The band of the O-H stretch of OH bonded to Ge (one mode per cell) at the reacting site before the step Ge-O-H* + HfCl4 → Ge-O-HfCl3* + HCl (earlier: GeCl4 binds at O-H and loses Cl as HCl, then H2O replaces the grafted group's Cl with OH, releasing HCl (three times)) on α-cristobalite SiO2(101) with a single-silanol density of 4.9 nm⁻² (1.6 nm² cell) was studied in rev-vdW-DF2, where its average length of the bonds undergoing the stretching vibration equals 0.974 Å.